Within ωB97X-D3(BJ), the gas-phase ligand exchange MoCp(CO)2(NO) + Al(CH3)3 → Mo(CH3)(CO)2(NO) + Al(CH3)2Cp is found to have a Mo-C bond length in the first product (bond formed by the reaction) of 2.17 Å, a Mayer bond order of the new Mo-C bond in the first product of 0.88, a q_Hirshfeld(Mo) in product 1 of 0.53 e, a d(Al–C) of the new bond in the second product of 2.26 Å, a Mayer bond order of the second product's new aluminum–carbon bond of 1.88 and a Hirshfeld charge at the Al center of the second product of 0.50 e.